First-principles data

HP-potassium triborate, at a temperature of 300 K by DFT-r2SCAN → median free path (heat carriers) 3.6 nm, median speed (heat carriers) 2.5 km/s, median lifetime (heat carriers) 1.5 ps
rhombohedral ordered Sr₀.₅Ca₀.₅Y₂S₄ [R3m] by r2SCAN+rVV10 → rms displacement along one axis at 0 K (Sr) 0.046 Å, rms displacement along one axis at 0 K (Ca) 0.054 Å, rms displacement along one axis at 0 K (Y) 0.042 Å, rms displacement along one axis at 0 K (S) 0.055 Å